DFT results

fluorite-type CoSi2 in Fm-3m, +2.4% uniaxial strain along [111], other dimensions held / GFN1-xTB (tight binding) / ΔE vs. the undeformed cell 5.748 meV atom⁻¹ / axial stress under uniaxial loading (tensile positive) 5.225 GPa
SnPt2MoS8 in Cm / DFT-LDA (remark: doubtful: it includes the strain energy of another functional's geometry) / ΔHf -0.47 eV per atom